| Compound | Case | Theory | Remark | Result |
|---|---|---|---|---|
| activated complex in the gas-phase addition reaction between WOCl4 and H2O that gives W(OH)2Cl4 | singlet reaction channel | ωB97X-D3(BJ) | - | imaginary frequency magnitude 1467 1/cm; net Hirshfeld charge on the first reactant moiety -0.09 e |
| Rh(CH2CHCH2)3 + BH3 → RhH(CH2CHCH2)2 + BH2CH2CHCH2 ligand-exchange transition state in the gas phase | step 1 of 2 on the singlet surface | ωB97X-D3(BJ) | - | imaginary frequency magnitude 141 1/cm; Rh–B bond length (additional bond between the reactants) 2.77 angstrom; Mayer bond order of the additional Rh–B bond between the two reactants 0.14; net Hirshfeld charge on the first reactant moiety 0.39 e |
| transition state for gas-phase oxidative addition of CH4 to Mo(CO)5 to give MoH(CH3)(CO)5 | singlet reaction channel | ωB97X-D3(BJ) | - | imaginary frequency magnitude 550 1/cm; C–H bond length (additional bond between the reactants) 1.91 angstrom; Mayer bond order of the additional C–H bond between the two reactants 0.13; net Hirshfeld charge on the first reactant moiety 0.13 e |
| transition state of the gas-phase reaction HfCpCl3 + Si(OOH)(OSiH3)3 → Hf(OOSi(OSiH3)3)Cl3 + CpH | singlet path; second reactant: a molecular model of a hydroperoxide; surface modeled: silica | ωB97X-D3(BJ) | another of the model's groups binds in the highest saddle, which may lie too low | imaginary frequency magnitude 1107 1/cm; Hf–O bond length (additional bond between the reactants) 2.24 angstrom; Mayer bond order of the additional Hf–O bond between the two reactants 0.29; net Hirshfeld charge on the first reactant moiety -0.05 e |
| transition state of the gas-phase ligand exchange WCl5 + SiH3N(CH3)2 → W(N(CH3)2)Cl4 + SiH3Cl | doublet PES | ωB97X-D3(BJ) | - | imaginary frequency magnitude 112 1/cm; net Hirshfeld charge on the first reactant moiety -0.01 e; sum of atomic spin populations over the first reactant 0.99 |
| transition state of the gas-phase reaction HfCp2Cl2 + cyclo[NHSiH2NHSiH2] → Hf(NHSiH2NHSiH2(cyclo[CHCHCHCHCH]))CpCl2 | singlet path; second reactant: a molecular model of a silazane ring of two Si; surface modeled: silicon nitride | ωB97X-D3(BJ) | - | imaginary frequency magnitude 109 1/cm; net Hirshfeld charge on the first reactant moiety 0.17 e |
| transition state of the gas-phase abstraction Cu(iPr-amd) + CH3 → Cu(CH3CH(CH2)NC(CH3)NCH(CH3)CH3) + CH4 | doublet path; iPr-amd: N,N'-diisopropylacetamidinate | ωB97X-D3(BJ) | - | imaginary frequency magnitude 2067 1/cm; Cu–C bond length (additional bond between the reactants) 2.10 angstrom; Mayer bond order of the additional Cu–C bond between the two reactants 0.46; Cu–H bond length (additional bond between the reactants) 1.73 angstrom; Mayer bond order of the additional Cu–H bond between the two reactants 0.24; net Hirshfeld charge on the first reactant moiety 0.06 e |
| transition state of the gas-phase oxygen transfer Co(CO)3 + N2O → CoO(CO)3 + N2 | doublet path, step 1 of 2 | ωB97X-D3(BJ) | spin-contaminated | imaginary frequency magnitude 353 1/cm; Co–N bond length (additional bond between the reactants) 2.40 angstrom; Mayer bond order of the additional Co–N bond between the two reactants 0.25; net Hirshfeld charge on the first reactant moiety 0.42 e; sum of atomic spin populations over the first reactant 1.76 |
| transition state of the gas-phase ligand exchange Ir(acac)(CO)2 + SiH2I2 → IrI(CO)2 + SiH2IOC(CH3)(CHC(CH3)(O)) | singlet path, step 1 of 2; acac: acetylacetonate | ωB97X-D3(BJ) | - | imaginary frequency magnitude 57 1/cm; net Hirshfeld charge on the first reactant moiety 0.08 e |
| transition state for MoF6 + cyclo[NHSiH2NHSiH2] → Mo(NHSiH2NHSiH2F)F5 in the gas phase | singlet path; second reactant: a molecular model of a silazane ring of two Si; surface modeled: silicon nitride | ωB97X-D3(BJ) | - | imaginary frequency magnitude 102 1/cm; net Hirshfeld charge on the first reactant moiety -0.08 e |
| transition state for MoOCl4 + cyclo[OSiH2OSiH2OSiH2OSiH2] → MoO(OSiH2OSiH2OSiH2OSiH2Cl)Cl3 in the gas phase | singlet path; second reactant: a molecular model of a siloxane ring of four Si; surface modeled: silica | ωB97X-D3(BJ) | - | imaginary frequency magnitude 152 1/cm; net Hirshfeld charge on the first reactant moiety 0.12 e |
| transition state of the gas-phase silylation WH2Cp2 + SiH4 → WH2(SiH3)Cp + CpH | along the triplet reaction coordinate | ωB97X-D3(BJ) | - | imaginary frequency magnitude 622 1/cm; W–H bond length (additional bond between the reactants) 1.76 angstrom; Mayer bond order of the additional W–H bond between the two reactants 0.46; H–Si bond length (additional bond between the reactants) 2.01 angstrom; Mayer bond order of the additional H–Si bond between the two reactants 0.22; net Hirshfeld charge on the first reactant moiety 0.14 e |